Simulation summary

* orthorhombic Zn5Au3La2 (No. 72): r²SCAN abs. cross section per particle volume (small sphere in water, 400–700 nm) 25 μm²/μm³, abs. cross section per particle volume (small sphere in water, 700–1350 nm) 4.0 μm²/μm³